DFT results

crystal; symmetry; theory; theoretical minimum direct band gap [eV]
NaZnAsS4; I-4; r²SCAN+rVV10; 2.70